[DFT (r2SCAN)] HfPt2Cu in P4/mmm: ε′(633 nm) = 12, imaginary part of the relative permittivity at 633 nm = 21
[DFT (r2SCAN)] SrPd4In2Al in R-3m: Pd–Al nearest-neighbor distance = 2.45 Å, Pd–In nearest-neighbor distance = 2.65 Å, Sr–Pd nearest-neighbor distance = 3.32 Å